Computed values

cubic CdLi$_6$Cl$_8$ [Fm$\bar{3}$m]
functional: GGA-PBE
shear modulus (Hill average): 15.59 GPa
Young's modulus (Hill average): 39.39 GPa
elastic constant C11: 42.03 GPa
elastic constant C12: 20.63 GPa
elastic constant C44: 20.06 GPa

tetragonal AlGaScN$_3$ [I4mm], under biaxial strain of -1% in the (001) plane
functional: GGA-PBEsol
hole mass (harmonic mean over directions): 0.295 m_e
energy relative to the unstrained cell: 2.391 meV/atom
mean in-plane stress, positive in tension: -3.825 GPa

In4Ga2P3As3 [Cm], +5.4% shear strain between [001] and [010]
functional: r2SCAN meta-GGA
calculated band gap: 0.5 eV

V2TaMoO8 [Cmmm]
functional: SevenNet-l3i5 (machine-learned potential)
volume: 11 Å³/atom